Calculated properties

Compound	Symmetry	Case	Functional	Remark	Result
tetragonal SrZrO3	I4/mcm	holes	HSE06 + SOC	-	(PF/τ)_max (300 K) 27 ×10¹⁰ W/(m K² s); (PF/τ)_max (600 K) 54 ×10¹⁰ W/(m K² s); (PF/τ)_max (900 K) 69 ×10¹⁰ W/(m K² s)
ZnInAlTeSe3	P1	holes	HSE06 + SOC	-	highest power factor normalised by the relaxation time at 300 K with a Seebeck coefficient of magnitude no less than 100 microvolts per K 6.8 ×10¹⁰ W/(m K² s)
NaPrTiO4	P4/nmm	holes	HSE	-	(PF/τ)_max (300 K) 21 ×10¹⁰ W/(m K² s); (PF/τ)_max (600 K) 45 ×10¹⁰ W/(m K² s); (PF/τ)_max (900 K) 58 ×10¹⁰ W/(m K² s)
Ti₃GeO₈	C222	hole carriers	r2SCAN + SOC	-	(PF/τ)_max (300 K) 14 ×10¹⁰ W/(m K² s); (PF/τ)_max (600 K) 36 ×10¹⁰ W/(m K² s); (PF/τ)_max (900 K) 53 ×10¹⁰ W/(m K² s)
ZnWO₄	C2/c	electrons as charge carriers	r2SCAN + SOC	-	(PF/τ)_max (300 K) 11 ×10¹⁰ W/(m K² s); (PF/τ)_max (600 K) 24 ×10¹⁰ W/(m K² s); (PF/τ)_max (900 K) 30 ×10¹⁰ W/(m K² s)
Cu₂ZnSiSeS₃	Cm	hole carriers	HSE06 + SOC	-	highest power factor normalised by the relaxation time at 300 K with a Seebeck coefficient of magnitude no less than 100 microvolts per K 18 ×10¹⁰ W/(m K² s)
Ga₂Te₃	Cc	electrons as charge carriers	HSE06 + SOC	-	(PF/τ)_max (300 K) 14 ×10¹⁰ W/(m K² s); (PF/τ)_max (600 K) 44 ×10¹⁰ W/(m K² s); (PF/τ)_max (900 K) 75 ×10¹⁰ W/(m K² s)
Ca2CrN3	P-1	holes	r2SCAN + SOC	The undoped crystal's own electrons and holes change the coefficient by 10 μV/K or more up to 10¹⁹ per cm³ at 900 K, and the second set's often at heavier doping and lower temperature too. Those values, of which some even have their sign reversed, hang on the gap, and on giving electrons and holes the same relaxation time. r2SCAN usually makes a gap too narrow. HSE06 gives these bands a gap of 2.04 eV	(PF/τ)_max (300 K) 13 ×10¹⁰ W/(m K² s); (PF/τ)_max (600 K) 16 ×10¹⁰ W/(m K² s); (PF/τ)_max (900 K) 14 ×10¹⁰ W/(m K² s)